Formula & Symmetry & System & Method & Remark & Result & lab value \\
\hline
PHF2 & P2_12_12_1 & -1.5% (001) biaxial strain & PET-OMat-S+D3(BJ) (machine-learned potential) & - & volume per atom 12.5 Å^3/atom & - \\
Cs4BaBr6 & R-3c & uniaxial [11-20] strain of +1.2% & PBEsol & doubtful & orientationally averaged effective hole mass (harmonic average) 1.711 m₀ & - \\
W3MoSe3Te5 & Pm & +1.6% strain along [010], no Poisson relaxation & LDA & - & calculated bandgap energy 0.00 eV & - \\
HfZr3O8 & Pmm2 & +6.75% [100]/[010] shear strain & PBE & - & E_strain 25.57 meV per atom; shear stress 10.53 GPa & - \\
SnPtS4 & C2/m & +3% (001) biaxial strain & PBE+D3(BJ) & - & calculated direct gap Eg,dir 1.139 eV & - \\
Pb2Au & I4/mcm & - & LDA & - & volumetric mass density 13.78 g/cm³; avg. NN distance rNN 2.981 Å; a-axis length 7.246 Å; lattice parameter c 5.614 Å; mean distance between the lead site and the 15 closest atoms 3.481 Å & a = 7.31, c = 5.644 Å (Fe2B type) \\
NaCu3HfSe4 & P-43m & - & MACE-MPA-0 (machine-learned potential) & - & polycrystalline P-wave velocity 3.296 km/s; polycrystalline transverse sound velocity 1.521 km/s; Debye temperature from elastic wave velocities 176.3 K & - \\
RuCoNiGe6 & P3m1 & - & SevenNet-l3i5 (machine-learned potential) & - & lowest q = 0 optical phonon frequency ν_opt (minus sign if imaginary) 31.58 cm⁻¹ & - \\
GaAl2N3 & P3m1 & on the lattice of InAl2N3 & PBEsol & - & total (electronic + ionic) dielectric constant 10.6 & - \\
HfTiS6 & - & two-dimensional structure, -1% equibiaxial in-plane strain & PBEsol & - & calculated direct gap Eg,dir 0.394 eV & - \\
cubic sodium thioantimonate & - & +2% strain along [111], no Poisson relaxation & PBEsol & without LO-TO splitting & highest optical phonon frequency at Γ 369 cm⁻¹ & - \\
HfZrTi2S8 & Pm & - & MACE-MPA-0 (machine-learned potential) & - & volume per atom 19.3 Å^3/atom & - \\
Zr3TiO8 & I-42m & +1% (110) biaxial strain & PBEsol & - & (110) out-of-plane strain -1.395 % & - \\
AlBN2 & P-6m2 & external pressure of 2 GPa & GW (G0W0@LDA) & - & calculated direct gap Eg,dir 3.660 eV & - \\
In3SbAs2 & P3m1 & - & LDA & - & volume per atom 29.6 Å^3/atom & - \\
VPt2 & Immm & same cell size and shape as VNi2 & vdW-DF & - & DOS within ~0.2 eV of EF 0.493 states/eV per atom; average Fermi velocity 6.151 10⁵ m/s & - \\